Computed values

r2SCAN meta-GGA gives Mn4FeCo3Al4 (No. 107) (remark: doubtful: it relaxed to a cell whose proportions differ from the given one's by over 8%) a net magnetic moment of 0.50 μB/atom.
r2SCAN meta-GGA gives a (110)-oriented MnRuNiGa surface (No. 216) (film thickness 4.1 Å) a net magnetic moment of 1.03 μB/atom.
LAK predicts that VGeO4 (No. 109) has a net magnetic moment of 0.17 μB/atom.
optB86b-vdW predicts that CrAl2 (No. 141) has a net magnetic moment of 0.75 μB/atom.
HSE12s gives a (11-20)-oriented Mn4AuC2As surface (No. 187) (film thickness 7.4 Å) a net magnetic moment of 1.86 μB/atom.
HSE12s gives FeCoGa (No. 107) a net magnetic moment of 1.62 μB/atom.
vdW-DF-C09 gives a (110)-oriented Co4Ni surface (No. 87) (film thickness 3.9 Å) a net magnetic moment of 1.58 μB/atom.
r2SCAN meta-GGA gives BaSr2LaRuZnO8 (No. 38) a net magnetic moment of 0.21 μB/atom.
DFT-LDA predicts that VCo5 (No. 65) has a net magnetic moment of 0.47 μB/atom.
vdW-DF-cx gives a (10-10) surface slab of MnNi5 (~7 Å slab cut parallel to the {11-20} planes of the hexagonal parent structure) a net magnetic moment of 1.08 μB/atom.
HSE06 hybrid DFT gives IrCo7Ni2 (C2/m) a net magnetic moment of 1.60 μB/atom.
DFT-LDA gives a (010) surface slab of MnFe6Al5 (≈12-Å-thick layer, film plane {110} in the underlying cubic frame) a net magnetic moment of 0.51 μB/atom.